Q: What does HSE06 hybrid DFT give for rhombohedral Mo3N2 (R-3c, No. 167) (remark: doubtful: it includes the strain energy of another functional's geometry)?
A: The E_f is -0.25 eV atom⁻¹.

Task: estimate the DFT (PBEsol) result for tetragonal Nb4WSi3 (I4/mcm, No. 140).
Answer: E_f -0.66 eV atom⁻¹

Q: What does HSE06 hybrid DFT give for orthorhombic SrPb4Se2S3 (Immm, No. 71)?
A: The E_f is -0.90 eV atom⁻¹.

Task: estimate the PET-OMat-S (machine-learned potential) result for monoclinic Lu3ScC3 (Cc, No. 9).
Answer: E_f -0.43 eV atom⁻¹

Task: estimate the HSE06 hybrid DFT result for Hf2ZrIrN (Cmcm) (remark: doubtful: it includes the strain energy of another functional's geometry).
Answer: E_f -1.29 eV atom⁻¹

Task: estimate the DFT-LDA result for LiZrRhPb (F-43m) (remark: doubtful: it includes the strain energy of another functional's geometry).
Answer: E_f -0.60 eV atom⁻¹

Q: What does TM give for tetragonal TaVO5 (P4/n, No. 85)?
A: The E_f is -2.59 eV atom⁻¹.

Q: What does HSE06 hybrid DFT give for HfZrCoSi2 (C2/m) (remark: doubtful: it includes the strain energy of another functional's geometry)?
A: The E_f is -0.83 eV atom⁻¹.

Q: What does r2SCAN meta-GGA give for rhombohedral Ti3CuAg2S8 (R-3m, No. 166)?
A: The E_f is -1.02 eV atom⁻¹.

Q: What does vdW-DF-C09 give for hexagonal La6InPb2 (P-62m, No. 189) (remark: doubtful: it includes the strain energy of another functional's geometry)?
A: The E_f is -0.41 eV atom⁻¹.

Q: What does DFT (PBEsol) give for tetragonal Ti8In (I4/mmm, No. 139)?
A: The E_f is -0.06 eV atom⁻¹.

Q: What does DFT (PBEsol) give for monoclinic Pb3ZrTi2O9 (Pm, No. 6)?
A: The E_f is -2.46 eV atom⁻¹.

Task: estimate the r2SCAN meta-GGA result for monoclinic In2AlF6 (C2/m, No. 12).
Answer: E_f -2.95 eV atom⁻¹

Q: What does MACE-MPA-0 (machine-learned potential) give for orthorhombic La2TaN3O (Immm, No. 71)?
A: The E_f is -1.87 eV atom⁻¹.

Task: estimate the DFT (PBEsol) result for ZrNb4Mn5 (P4/mmm).
Answer: E_f -0.14 eV atom⁻¹

Q: What does DFT (PBEsol) give for Ti4Co3NiSi4 (Pm)?
A: The E_f is -0.89 eV atom⁻¹.

Task: estimate the HSE06 hybrid DFT result for tetragonal Rb2CuAuCl6 (I4/mmm, No. 139).
Answer: E_f -1.16 eV atom⁻¹

Q: What does r2SCAN meta-GGA give for monoclinic Cu8Pt3 (C2/m, No. 12)?
A: The E_f is -0.15 eV atom⁻¹.

Task: estimate the r2SCAN meta-GGA result for monoclinic La3Pt4Zn3Cd (Cm, No. 8).
Answer: E_f -0.94 eV atom⁻¹

Q: What does DFT (PBEsol) give for orthorhombic Ti6WCo5 (Immm, No. 71)?
A: The E_f is -0.35 eV atom⁻¹.

Task: estimate the PET-OMat-S (machine-learned potential) result for orthorhombic Mg2La3Cd (Amm2, No. 38).
Answer: E_f -0.11 eV atom⁻¹

Task: estimate the DFT-LDA result for tetragonal YSc4N5 (I4/m, No. 87) (remark: doubtful: it includes the strain energy of another functional's geometry).
Answer: E_f -2.30 eV atom⁻¹

Q: What does r2SCAN+SOC give for hexagonal La3Au2Ag3 (P-62m, No. 189) (remark: doubtful: it includes the strain energy of another functional's geometry)?
A: The E_f is -0.56 eV atom⁻¹.

Task: estimate the r2SCAN meta-GGA result for orthorhombic Co4Al13 (Pnnm, No. 58).
Answer: E_f -0.35 eV atom⁻¹

Q: What does optPBE-vdW give for monoclinic Pd8Zn2Sb (C2/m, No. 12) (remark: doubtful: it includes the strain energy of another functional's geometry)?
A: The E_f is -0.35 eV atom⁻¹.

Task: estimate the HSE06 hybrid DFT result for Pb4SnSe4Te (Cm).
Answer: E_f -0.53 eV atom⁻¹

Task: estimate the TM result for tetragonal Ti2MoWCo6Pt6 (I-42m, No. 121) (remark: doubtful: it includes the strain energy of another functional's geometry).
Answer: E_f -0.30 eV atom⁻¹

Task: estimate the HSE06 hybrid DFT result for hexagonal YbZnSn (P63mc, No. 186) (remark: doubtful: it includes the strain energy of another functional's geometry).
Answer: E_f -0.54 eV atom⁻¹

Task: estimate the r2SCAN meta-GGA result for ThNiSi (I41md).
Answer: E_f -0.84 eV atom⁻¹

Q: What does rev-vdW-DF2 give for a two-dimensional crystal of trigonal CdAt2 (P-3m1, No. 164) (layer count 1)?
A: The E_f is -0.54 eV atom⁻¹.

Task: estimate the HSE06 hybrid DFT result for trigonal RbGaBiH (P3m1, No. 156).
Answer: E_f -0.30 eV atom⁻¹

Task: estimate the MS-PBEl result for trigonal SnTe2 (P-3m1, No. 164) (remark: doubtful: it includes the strain energy of another functional's geometry).
Answer: E_f -0.11 eV atom⁻¹